With a learned potential, quasi-harmonic to first order, on a structure that the potential relaxed and DFT didn't, we obtain for orthorhombic CaZrO3 in Pnma an orientationally averaged coefficient of linear thermal expansion α at room temperature from a machine-learned interatomic potential of 7.9 10⁻⁶/K, an average linear CTE (300–1000 K, MLIP) of 9.1 10⁻⁶/K, a Grüneisen γ (300 K, ML potential) of 1.51, a thermal pressure coefficient αK_T at room temperature (MLIP) of 3.86 MPa/K, a lattice thermal expansion coefficient (1/a)(da/dT) at room temperature with an ML potential of 2.5 10⁻⁶/K and an αb (300 K, MLIP) of 9.4 10⁻⁶/K. Experimentally, CaZrO3 (Pnma) has a linear thermal expansion coefficient of 10.5 10⁻⁶/K (mean) and a linear thermal expansion coefficient of 10.4 10⁻⁶/K.
Calculations on Hf3GeO8 in I-42m with a learned potential, quasi-harmonic to first order, on a structure that the potential relaxed and DFT didn't yield an orientationally averaged coefficient of linear thermal expansion α at room temperature from a machine-learned interatomic potential of 5.8 10⁻⁶/K, an average linear CTE (300–1000 K, MLIP) of 7.0 10⁻⁶/K, a Grüneisen γ (300 K, ML potential) of 1.45, a thermal pressure coefficient αK_T at room temperature (MLIP) of 4.06 MPa/K, a lattice thermal expansion coefficient (1/a)(da/dT) at room temperature with an ML potential of 4.6 10⁻⁶/K and an αb (300 K, MLIP) of 4.6 10⁻⁶/K.